First-principles data

Measurements on Ta4Ba5O15 (P-3m1) find an optical gap of 3.97 eV (hexagonal layered perovskite, powder, 298 K, UV-vis diffuse reflectance).
Q: What does HSE06 give for trigonal Ta4Ba5O15 (space group P-3m1)?
A: The computed E_g^dir is 4.54 eV and the bandgap calculated with spin–orbit coupling (SOC) is 4.42 eV.

Task: estimate the r²SCAN result for tetragonal FeCu4S4 (space group I-42m).
Answer: computed band gap E_g 0.00 eV

Q: What does r²SCAN give for ErMoC2 (space group Pnma)?
A: The enthalpy of formation is -0.41 eV/atom.

Q: What does r2SCAN+rVV10 give for monoclinic AlBi3S6 (space group P21/m)?
A: The density is 5.74 g/cc, the decomposition energy ΔE_d (compound minus competing phases) is 86 meV/atom and the cohesive energy per atom is 3.55 eV/atom.

Q: What does HSE06 (on a learned potential's structures, which DFT didn't relax again where its forces were small, with any size correction from that potential's own relaxations, and in HSE06's lattice) give for SrBi2Nb2O9 (space group Cmc21) (remark: here with no correction for the supercell's size)?
A: The O vacancy migration barrier along the lowest-energy path (HSE06) is 0.51 eV.

Task: estimate the r²SCAN result for the (112) surface of La2Pd3Al2 (space group Cmcm).
Answer: surface energy 1.04 J m-2

Q: What does HSE06 give for monoclinic ZnN2H4Te (space group P21)?
A: The computed band gap E_g is 3.37 eV.

Task: estimate the r²SCAN result for tetragonal Pd7MnCa2P3 (space group I-4m2).
Answer: cell volume per atom 16.8 Å3/atom

Task: estimate the an optimally tuned hybrid with spin-orbit coupling result for orthorhombic Sn3KAs3 (space group Pnma).
Answer: computed band gap E_g 0.86 eV

Task: estimate the r2SCAN+rVV10 result for MgCu2-type Al2La(110).
Answer: surface energy 1.33 J m-2

Task: estimate the r²SCAN result for tetragonal Cd2SiTe4 (space group I-42m).
Answer: cell volume per atom 34.9 Å3/atom

Task: estimate the RPBE result for cubic Pd2Zr4N (space group Fd-3m).
Answer: CO adsorption energy (RPBE) -2.524 eV

Task: estimate the r²SCAN result for monoclinic V47ZrN24 (space group Cm).
Answer: cell volume per atom 10.4 Å3/atom

Q: What does r²SCAN give for Hf3C2N (space group P-3m1)?
A: The cell volume per atom is 12.2 Å3/atom.

Task: estimate the r2SCAN+rVV10 result for tetragonal Cu4SiP8 (space group I41/a).
Answer: enthalpy of formation -0.18 eV/atom

Task: estimate the DD-r2SCANH with spin-orbit coupling result for monoclinic In2Ag2Se3S (space group C2).
Answer: computed band gap E_g 1.32 eV

Task: estimate the r2SCAN+rVV10 result for tetragonal SnBeAg2S4 (space group I-42m).
Answer: cell volume per atom 20.8 Å3/atom

Q: What does HSEsol give for triclinic Zn8Cd3HgTe12 (space group P1)?
A: The bandgap calculated with spin–orbit coupling (SOC) is 1.47 eV, the density is 6.02 g/cc and the decomposition energy ΔE_d (compound minus competing phases) is 5 meV/atom.

Q: What does HSE06 give for orthorhombic SrS3 (space group Aea2)?
A: The computed E_g^dir is 2.07 eV and the bandgap calculated with spin–orbit coupling (SOC) is 2.07 eV.

Q: What does r2SCAN+rVV10 give for tetragonal K2GeTe5 (space group I4/mcm)?
A: The magnetic moment per atom is 0.00 μ_B/atom.

Q: What does r²SCAN give for CaFe2O4-type In2SrO4(410)?
A: The surface energy is 1.26 J m-2.

Task: estimate the r²SCAN result for MgScSe2 (space group P4/mmm) (no spin).
Answer: density 4.59 g/cc, cohesive energy per atom 4.26 eV/atom and N(E_F) 0.424 per eV per atom

Q: What does r²SCAN give for tetragonal PdZr4Si(210) (space group P4/mcc)?
A: The surface energy is 1.99 J m-2.

When Sc2O3 (C-type, Ia-3) is measured, the formation enthalpy is -1906 kJ/mol, or -3.951 eV/atom.
Q: What does r²SCAN give for rhombohedral Sc2O3 (space group R-3)?
A: The enthalpy of formation is -3.83 eV/atom.

Task: estimate the r²SCAN result for tetragonal FeSc2 (space group I4/mmm).
Answer: enthalpy of formation 0.03 eV/atom

Task: estimate the r²SCAN result for tetragonal Sc10C3Bi4 (space group I4/mmm).
Answer: bulk modulus B_0 87 GPa

Task: estimate the HSE06 result for monoclinic GaInCu2Te2Se2 (space group C2).
Answer: computed E_g^dir 0.98 eV

Q: What does r²SCAN give for Pd2HfGa (space group P63/mmc)?
A: The density is 11.42 g/cc, the decomposition energy ΔE_d (compound minus competing phases) is 16 meV/atom, the cohesive energy per atom is 5.13 eV/atom and the N(E_F) is 0.54 per eV per atom.

Q: What does r2SCAN+rVV10 give for Ba4MgSi2N6 (space group Fddd)?
A: The density is 5.25 g/cc, the decomposition energy ΔE_d (compound minus competing phases) is -10 meV/atom and the cohesive energy per atom is 5.00 eV/atom.

Q: What does r²SCAN give for Zn7Be8RhS16 (space group P1)?
A: The density is 3.48 g/cc, the decomposition energy ΔE_d (compound minus competing phases) is 107 meV/atom and the cohesive energy per atom is 3.88 eV/atom.

Task: estimate the r2SCAN+rVV10 result for BaSb2 (space group P21/m).
Answer: mean formation energy of a set of vacancies 0.71 eV

Q: What does r2SCAN+rVV10 give for tetragonal Zn2HgMgSe4 (space group I-42m)?
A: The enthalpy of formation is -0.82 eV/atom.